r²SCAN gives the 13 non-hydroxyl O atoms (those within 4 Å of the defect) at interstitial H (charge +1; as a hydroxyl; nearest metals Zn at 2.3 Å, In at 2.6 Å, In at 2.6 Å, In at 2.6 Å and In at 3.0 Å) in amorphous In-Ga-Zn oxide (In:Ga:Zn = 3:1:1) (remark: not checked against measurements; a learned potential made the glass; the structure isn't a minimum in HSE06; includes a lasting rearrangement of the glass; without the cell's charged background, about 0.2 eV higher per unit of positive charge) a mean O 1s binding energy shift in the initial-state approximation, relative to the same atoms without the defect of 0.10 eV.
r²SCAN gives the 13 O atoms (those within 4 Å of the defect) at an O vacancy holding one H (charge +1; as H on metal; the missing O was bonded to 4 In; nearest metals In at 2.1 Å, In at 2.2 Å, In at 2.3 Å, In at 2.8 Å and In at 3.8 Å) in amorphous In-Ga-Zn-O (In:Ga:Zn = 4:1:1) (remark: not checked against measurements; a learned potential made the glass; without the cell's charged background, about 0.2 eV higher per unit of positive charge) a mean O 1s binding energy shift in the initial-state approximation, relative to the same atoms without the defect of 0.11 eV.
r²SCAN gives the 14 O atoms (those within 4 Å of the defect) at an O vacancy holding one H (charge -1; as H on metal; the missing O was bonded to 2 In and 2 Zn; nearest metals In at 1.7 Å, Zn at 1.9 Å, In at 2.1 Å, Zn at 2.4 Å and Ga at 3.4 Å) in amorphous InGaZnO4 (cooled at 3 K/ps) (remark: not checked against measurements; a learned potential made the glass; it may ionize in a larger cell; metals trap two of the electrons, and in HSE06 such forms are almost never as stable as charge +1; without the cell's charged background, about 0.2 eV higher per unit of positive charge) a mean O 1s binding energy shift in the initial-state approximation, relative to the same atoms without the defect of -0.02 eV.
r²SCAN gives the 11 non-hydroxyl O atoms (those within 4 Å of the defect) at interstitial H (charge -1; as a hydroxyl; nearest metals Zn at 2.3 Å, In at 2.6 Å, Ga at 2.8 Å, In at 2.9 Å and Zn at 3.0 Å) in amorphous In-Ga-Zn-O (In:Ga:Zn = 5:1:3) (remark: not checked against measurements; a learned potential made the glass; it may ionize in a larger cell; metals trap two of the electrons, and in HSE06 such forms are almost never as stable as charge +1; without the cell's charged background, about 0.2 eV higher per unit of positive charge) a mean O 1s binding energy shift in the initial-state approximation, relative to the same atoms without the defect of -0.13 eV.